monoclinic ZrO2 in P21/c, Nb on Zr's site next to interstitial H, charge -1, spin 1/2, about C1 symmetry, nucleus: Nb with 1 H at 1.77 Å and 7 O at 2.08 to 2.34 Å, part of the defect and with the most spin
functional: DD-PBE0 on HSE06 geometries
remark: transition-metal guests' couplings missed their lab check; the orbital term is left out, and may be large
axial ⁹³Nb hyperfine coupling b (A∥ = a + 2b): -97.3 MHz

beta-Si₃N₄ in P6₃/m, hexagonal, substitutional Nb impurity at the Si site, charge -1, spin 1, about Cs symmetry, nucleus: Nb with 5 N at 1.96 to 2.60 Å, part of the defect and with the most spin
functional: PBEsol on HSE06 geometries
remark: transition-metal guests' couplings missed their lab check; the orbital term is left out, and may be large
axial ⁹³Nb hyperfine coupling b (A∥ = a + 2b): 32.4 MHz